Hf2N (dihafnium nitride) [No. 164] | r2SCAN meta-GGA | Fermi-level density of states g(E_F) in the presence of SOC 0.71 per eV per atom | cohesive energy including spin-orbit coupling 6.98 eV per atom
face-centered cubic tin | r2SCAN meta-GGA | Fermi-level density of states g(E_F) in the presence of SOC 0.51 per eV per atom